PET-OMat-S (machine-learned potential) predicts that Mo4RhPt3 (space group #38) has a GH of 131.2 GPa, a Young's modulus (Voigt–Reuss–Hill average) of 337.0 GPa, a polycrystalline Poisson's ratio ν (Hill average) of 0.284, a longitudinal wave speed cL in a polycrystal of 5.452 km/s, an aggregate shear-wave velocity VS of 2.993 km/s and a Debye characteristic temperature from elastic data of 401.1 K.
PET-OMat-S (machine-learned potential) gives MgZn6Se7 (space group #160) a GH of 25.06 GPa, a Young's modulus (Voigt–Reuss–Hill average) of 65.08 GPa, a C11 of 93.47 GPa, a C12 of 36.81 GPa, a C13 of 30.59 GPa and a C33 of 101.3 GPa.
PET-OMat-S (machine-learned potential) predicts that WNb2Mo3 (space group Cmmm) has a GH of 81.87 GPa, a Young's modulus (Voigt–Reuss–Hill average) of 219.6 GPa, a polycrystalline Poisson's ratio ν (Hill average) of 0.341, a longitudinal wave speed cL in a polycrystal of 5.568 km/s, an aggregate shear-wave velocity VS of 2.733 km/s and a Debye characteristic temperature from elastic data of 358.2 K.
PET-MAD-S 1.6 (machine-learned potential) gives V4Pt (space group #166) a GH of 66.57 GPa, a Young's modulus (Voigt–Reuss–Hill average) of 178.9 GPa, a C11 of 285.6 GPa, a C12 of 175.2 GPa, a C13 of 131.4 GPa and a C33 of 275.7 GPa.
PET-OMAD-S (machine-learned potential) predicts that Pt3Tl (space group Pm-3m) has a GH of 51.54 GPa, a Young's modulus (Voigt–Reuss–Hill average) of 142.7 GPa, a maximum zone-centre vibrational frequency of the computational cell of 171.8 cm-1, a polycrystalline Poisson's ratio ν (Hill average) of 0.384, a longitudinal wave speed cL in a polycrystal of 3.704 km/s and an aggregate shear-wave velocity VS of 1.606 km/s.
PET-OMat-S (machine-learned potential) predicts that Nb2RuNi (space group #123) has a GH of 55.86 GPa, a Young's modulus (Voigt–Reuss–Hill average) of 153.5 GPa, a C11 of 227.4 GPa, a C12 of 188.7 GPa, a C13 of 180.1 GPa and a C33 of 291.8 GPa.
PET-OMat-S (machine-learned potential) gives MnCo3Ga4 (space group #123) a GH of 64.66 GPa, a Young's modulus (Voigt–Reuss–Hill average) of 169.3 GPa, a C11 of 234.8 GPa, a C12 of 91.83 GPa, a C13 of 128.1 GPa and a C33 of 170.3 GPa.
PET-OMAD-S (machine-learned potential) gives sodium thioantimonate (space group #215) a GH of 13.13 GPa, a Young's modulus (Voigt–Reuss–Hill average) of 33.19 GPa, a C11 of 36.99 GPa, a C12 of 16.61 GPa, a C44 of 15.56 GPa and a polycrystalline Poisson's ratio ν (Hill average) of 0.264.
PET-OMat-S (machine-learned potential) gives Ba4CdTe5 (space group #139) a GH of 14.74 GPa, a Young's modulus (Voigt–Reuss–Hill average) of 37.57 GPa, a C11 of 45.58 GPa, a C12 of 23.38 GPa, a C13 of 13.51 GPa and a C33 of 57.85 GPa.
PET-OMAD-S+D3(BJ) (machine-learned potential) gives ordered Ga0.2Al0.8P (space group #119) a GH of 43.00 GPa, a Young's modulus (Voigt–Reuss–Hill average) of 110.8 GPa, a C11 of 153.9 GPa, a C12 of 39.06 GPa, a C13 of 67.98 GPa and a C33 of 125.0 GPa.
DFT-PBEsol gives CuAgGa4As2S4 (space group #21) a GH of 31.67 GPa, a Young's modulus (Voigt–Reuss–Hill average) of 83.17 GPa, a maximum zone-centre vibrational frequency of the computational cell of 338.6 cm-1, an excess enthalpy over a mechanical mixture of I-4m2 CuGa2AsS2 and I-4m2 AgGa2AsS2 of 4.512 meV per atom, a polycrystalline Poisson's ratio ν (Hill average) of 0.313 and a longitudinal wave speed cL in a polycrystal of 4.882 km/s.
PET-OMat-S (machine-learned potential) gives LiCuAl2Se4 (space group #121) a GH of 23.88 GPa, a Young's modulus (Voigt–Reuss–Hill average) of 62.03 GPa, a C11 of 72.48 GPa, a C12 of 45.10 GPa, a C13 of 38.79 GPa and a C33 of 72.90 GPa.
PET-OMat-S (machine-learned potential) gives NaMgSb (space group #216) a GH of 17.78 GPa, a Young's modulus (Voigt–Reuss–Hill average) of 44.81 GPa, a C11 of 56.54 GPa, a C12 of 18.42 GPa, a C44 of 16.97 GPa and a polycrystalline Poisson's ratio ν (Hill average) of 0.260.
PET-MAD-S 1.6 (machine-learned potential) gives Ca3Zn5O8 (space group #156) a GH of 20.60 GPa, a Young's modulus (Voigt–Reuss–Hill average) of 58.17 GPa, a C11 of 152.4 GPa, a C12 of 92.63 GPa, a C13 of 89.10 GPa and a C33 of 147.5 GPa.
MACE-MPA-0 (machine-learned potential) predicts that PdAgC2 (space group P63/mmc) (remark: doubtful: it relaxed to a cell whose proportions differ from the given one's by over 8%) has a GH of 17.20 GPa, a Young's modulus (Voigt–Reuss–Hill average) of 48.65 GPa, a C11 of 102.6 GPa, a C12 of 70.40 GPa, a C13 of 115.6 GPa and a C33 of 218.6 GPa.
DFT-PBEsol gives ordered SrSe0.5Te0.5 (space group #166) a GH of 25.07 GPa, a Young's modulus (Voigt–Reuss–Hill average) of 62.19 GPa, a C11 of 71.02 GPa, a C12 of 20.53 GPa and a C13 of 28.17 GPa.
PET-OMat-S (machine-learned potential) predicts that SnSiC (space group #164) has a GH of 56.17 GPa, a Young's modulus (Voigt–Reuss–Hill average) of 139.6 GPa, a C11 of 180.2 GPa, a C12 of 43.67 GPa, a C13 of 36.47 GPa and a C33 of 221.9 GPa.
SevenNet-l3i5 (machine-learned potential) predicts that Mg2GeO4 (space group Imma) has a GH of 84.86 GPa, a Young's modulus (Voigt–Reuss–Hill average) of 211.7 GPa, a polycrystalline Poisson's ratio ν (Hill average) of 0.247, a longitudinal wave speed cL in a polycrystal of 7.823 km/s, an aggregate shear-wave velocity VS of 4.534 km/s and a Debye characteristic temperature from elastic data of 681.0 K. In the lab, Mg2GeO4 (olivine structure, Pnma) shows a longitudinal speed of sound of 7.4 km/s (polycrystal, bulk density 4.028 g/cm3) and a transverse speed of sound of 4.16 km/s (polycrystal, bulk density 4.038 g/cm3). In the lab, Mg2GeO4 (spinel, Fd-3m) shows a shear modulus of 110 GPa (single crystal, 298 K).
Stillinger-Weber (force field) gives Cd3HgS3Se (space group Amm2) a GH of 34.13 GPa, a Young's modulus (Voigt–Reuss–Hill average) of 86.24 GPa, a polycrystalline Poisson's ratio ν (Hill average) of 0.263, a longitudinal wave speed cL in a polycrystal of 4.286 km/s, an aggregate shear-wave velocity VS of 2.429 km/s and a Debye characteristic temperature from elastic data of 272.9 K.
rVV10 gives ZrPtS2Te2 (space group #156) a GH of 15.31 GPa, a Young's modulus (Voigt–Reuss–Hill average) of 39.88 GPa, a C11 of 88.50 GPa, a C12 of 31.52 GPa, a C13 of 15.77 GPa and a C33 of 35.88 GPa.
PET-MAD-S 1.6 (machine-learned potential) predicts that Zr2TiAg (space group #131) has a GH of 39.81 GPa, a Young's modulus (Voigt–Reuss–Hill average) of 105.7 GPa, a C11 of 177.8 GPa, a C12 of 62.06 GPa, a C13 of 66.35 GPa and a C33 of 172.4 GPa.
MACE-MPA-0 (machine-learned potential) predicts that YPdZnSi2 (space group #119) has a GH of 53.60 GPa, a Young's modulus (Voigt–Reuss–Hill average) of 137.8 GPa, a C11 of 178.1 GPa, a C12 of 56.29 GPa, a C13 of 77.61 GPa and a C33 of 186.7 GPa.
DFT-PBEsol gives CsRbAu2Cl2F4 (space group #8) a GH of 3.42 GPa, a Young's modulus (Voigt–Reuss–Hill average) of 9.21 GPa, a maximum zone-centre vibrational frequency of the computational cell of 581.6 cm-1, an excess enthalpy over a mechanical mixture of C2/m CsAuClF2 and C2/m RbAuClF2 of 0.851 meV per atom, a polycrystalline Poisson's ratio ν (Hill average) of 0.344 and a longitudinal wave speed cL in a polycrystal of 1.714 km/s.
PET-OMat-S (machine-learned potential) predicts that MgZrAuZn (space group #216) has a GH of 41.38 GPa, a Young's modulus (Voigt–Reuss–Hill average) of 108.9 GPa, a C11 of 130.4 GPa, a C12 of 82.57 GPa, a C44 of 59.68 GPa and a polycrystalline Poisson's ratio ν (Hill average) of 0.316.
DFT-PBEsol predicts that MgCu2GeTe4 (space group #121) has a GH of 19.51 GPa, a Young's modulus (Voigt–Reuss–Hill average) of 51.98 GPa, a C11 of 68.73 GPa, a C12 of 44.82 GPa, a C13 of 42.80 GPa and a C33 of 66.06 GPa.
PET-MAD-S 1.6 (machine-learned potential) predicts that ordered Mg0.2Cd0.8Te (space group #160) has a GH of 9.77 GPa, a Young's modulus (Voigt–Reuss–Hill average) of 26.92 GPa, a C11 of 53.72 GPa, a C12 of 30.09 GPa, a C13 of 26.68 GPa and a C33 of 57.51 GPa.
PET-OMat-S (machine-learned potential) gives D022 WNi3 a GH of 89.16 GPa, a Young's modulus (Voigt–Reuss–Hill average) of 238.1 GPa, a C11 of 309.9 GPa, a C12 of 225.5 GPa, a C13 of 193.1 GPa and a C33 of 327.7 GPa.
DFT-PBEsol gives Ba2Bi2O5 (space group #123) a GH of 41.18 GPa, a Young's modulus (Voigt–Reuss–Hill average) of 106.5 GPa, a C11 of 213.7 GPa, a C12 of 61.73 GPa, a C13 of 28.67 GPa and a C33 of 136.4 GPa.
PET-OMat-S (machine-learned potential) gives Ga2Al3PAs4 (space group #160) a GH of 40.90 GPa, a Young's modulus (Voigt–Reuss–Hill average) of 101.9 GPa, a C11 of 128.5 GPa, a C12 of 40.17 GPa, a C13 of 31.56 GPa and a C33 of 136.8 GPa.
DFT-PBEsol predicts that CuGaSTe (space group #24) has a GH of 29.82 GPa, a Young's modulus (Voigt–Reuss–Hill average) of 78.10 GPa, a polycrystalline Poisson's ratio ν (Hill average) of 0.309, a longitudinal wave speed cL in a polycrystal of 4.449 km/s and an aggregate shear-wave velocity VS of 2.337 km/s.
SevenNet-l3i5 (machine-learned potential) gives KNaTe (space group P-62m) a GH of 10.09 GPa, a Young's modulus (Voigt–Reuss–Hill average) of 25.76 GPa, a C11 of 32.81 GPa, a C12 of 11.99 GPa, a C13 of 13.54 GPa and a C33 of 29.26 GPa.
PET-OMat-S (machine-learned potential) gives NiAu2In4 (space group #166) a GH of 14.70 GPa, a Young's modulus (Voigt–Reuss–Hill average) of 40.93 GPa, a C11 of 75.37 GPa, a C12 of 58.46 GPa, a C13 of 52.48 GPa and a C33 of 93.80 GPa.